First-principles data

a Si vacancy near the interface of SiO2 on 4H-SiC(11-20), 2.3 Å into the 4H-SiC from interface 1, at a site bonded to 4 C
functional: TASK
remark: one site in one model; the defect moves or rebonds away from this site; a broken-symmetry spin state; the same calculation in HSE06 missed its lab check
E(0/-1) − EV in terms of the 4H-SiC valence band edge: 2.21 eV